m-HfO2, nitrogen incorporated on the oxygen sublattice neighboring sulfur incorporated on the oxygen sublattice
functional: HSE06
remark: N_O–S_O(+5) may not be converged; the host may rearrange around N_O(+3); a level of N_O–S_O may be missing
binding energy (positive if they attract) (N_O(+3) + S_O(+2) → N_O–S_O(+5)): 2.09 eV

HfSiO4 (space group I4_1/amd), oxygen divacancy
functional: HSE06
remark: some electrons of v_O(-3) may be the host's own
binding energy (positive if they attract) (Fermi level at the conduction band's bottom): -1.23 eV

α-Al2O3 (space group R-3c), C on Al's site next to Ga on Al's site
functional: HSE06
remark: C_Al–Ga_Al(-1) has rearranged away from the named sites
binding energy (positive if they attract) (C_Al(-1) + Ga_Al(0) → C_Al–Ga_Al(-1)): 0.41 eV

α-quartz SiO2 (space group P3_221), aluminum incorporated on the silicon sublattice neighboring magnesium incorporated on the silicon sublattice
functional: PBE0
remark: Al_Si–Mg_Si(-3) may not be converged
binding energy (positive if they attract) (Al_Si(-1) + Mg_Si(-2) → Al_Si–Mg_Si(-3)): -2.19 eV

GaP, sulfur incorporated on the phosphorus sublattice neighboring tellurium incorporated on the phosphorus sublattice
functional: HSE06
binding energy (positive if they attract) (S_P(+1) + Te_P(+1) → S_P–Te_P(+2)): -0.33 eV

3C-SiC (space group F-43m), aluminum incorporated on the silicon sublattice neighboring aluminum incorporated on the silicon sublattice
functional: HSE06
remark: Al_Si(0) may not be converged
binding energy (positive if they attract) (Al_Si(0) + Al_Si(0) → Al_Si–Al_Si(0)): 0.01 eV
binding energy (positive if they attract) (Al_Si(-1) + Al_Si(0) → Al_Si–Al_Si(-1)): 0.16 eV

argutite (GeO2), arsenic incorporated on the germanium sublattice neighboring nitrogen incorporated on the oxygen sublattice
functional: HSE06
binding energy (positive if they attract) (As_Ge(+1) + N_O(0) → As_Ge–N_O(+1)): 0.18 eV
binding energy (positive if they attract) (As_Ge(+1) + N_O(-1) → As_Ge–N_O(0)): 0.88 eV

monoclinic ZrO2, carbon incorporated on the oxygen sublattice neighboring an interstitial fluorine atom
functional: HSE06
remark: C_O–F_i(0) can rearrange into a lower defect; the host may rearrange around C_O–F_i(0); C_O–F_i can rearrange into a lower defect; F_i can rearrange into a lower defect
binding energy (positive if they attract) (C_O(+1) + F_i(-1) → C_O–F_i(0)): 1.89 eV

β-Ga2O3, indium incorporated on the gallium sublattice neighboring an interstitial hydrogen atom
functional: HSE06
binding energy (positive if they attract) (Fermi level at the host's own trapped hole's level): 0.04 eV
binding energy (positive if they attract) (Fermi level at mid-gap): 0.04 eV
binding energy (positive if they attract) (Fermi level at the conduction band's bottom): 0.04 eV
binding energy (positive if they attract) (between neutral defects): 0.04 eV

GaN, manganese incorporated on the gallium sublattice neighboring an interstitial lithium atom
functional: r²SCAN
binding energy (positive if they attract) (Mn_Ga(+1) + Li_i(+1) → Mn_Ga–Li_i(+2)): -0.28 eV
binding energy (positive if they attract) (Mn_Ga(0) + Li_i(+1) → Mn_Ga–Li_i(+1)): 0.15 eV
binding energy (positive if they attract) (Mn_Ga(-1) + Li_i(+1) → Mn_Ga–Li_i(0)): 0.65 eV

HfZrO4 (space group Pc), Si on Hf's site next to Si on Hf's site, an ordered alloy
functional: HSE06
binding energy (positive if they attract) (Fermi level at mid-gap): 0.84 eV
binding energy (positive if they attract) (between neutral defects): 0.84 eV

InGaZnO4 (space group P2/m), aluminum incorporated on the gallium sublattice neighboring nitrogen incorporated on the oxygen sublattice, alloy in an ordered configuration
functional: r²SCAN
remark: Al_Ga–N_O(+4) has rearranged away from the named sites; Al_Ga–N_O(+4) may not be converged; N_O(+4) may not be converged
binding energy (positive if they attract) (Al_Ga(0) + N_O(+4) → Al_Ga–N_O(+4)): -0.01 eV

bixbyite In2O3 (space group Ia-3), Ge on In's site next to N on O's site
functional: r²SCAN
binding energy (positive if they attract) (Ge_In(+1) + N_O(+2) → Ge_In–N_O(+3)): 0.28 eV
binding energy (positive if they attract) (Ge_In(+1) + N_O(-1) → Ge_In–N_O(0)): 0.62 eV

Si, substitutional bismuth dopant neighboring an interstitial carbon atom
functional: HSE06
remark: the host may rearrange around Bi_Si–C_i(0)
binding energy (positive if they attract) (Bi_Si(+1) + C_i(-1) → Bi_Si–C_i(0)): 0.82 eV

ZnO, sulfur incorporated on the oxygen sublattice neighboring sulfur incorporated on the oxygen sublattice
functional: PBE0
remark: the host may rearrange around S_O(+2)
binding energy (positive if they attract) (S_O(0) + S_O(+2) → S_O–S_O(+2)): 0.90 eV

AlN, interstitial hydrogen atom neighboring a nitrogen interstitial
functional: r²SCAN
binding energy (positive if they attract) (H_i(+1) + N_i(+1) → H_i–N_i(+2)): -0.26 eV
binding energy (positive if they attract) (H_i(+1) + N_i(0) → H_i–N_i(+1)): 1.54 eV
binding energy (positive if they attract) (H_i(+1) + N_i(-1) → H_i–N_i(0)): 2.30 eV
binding energy (positive if they attract) (H_i(-1) + N_i(-1) → H_i–N_i(-2)): 0.00 eV

zinc-blende InP (space group F-43m), Be on In's site next to Cd on In's site
functional: r²SCAN
binding energy (positive if they attract) (Be_In(-1) + Cd_In(-1) → Be_In–Cd_In(-2)): -0.27 eV

GaAs, copper incorporated on the gallium sublattice neighboring an interstitial hydrogen atom
functional: HSE06
binding energy (positive if they attract) (Fermi level at the valence band's top): 0.86 eV
binding energy (positive if they attract) (Fermi level at mid-gap): 1.38 eV
binding energy (positive if they attract) (Fermi level at the conduction band's bottom): 0.50 eV
binding energy (positive if they attract) (between neutral defects): 2.21 eV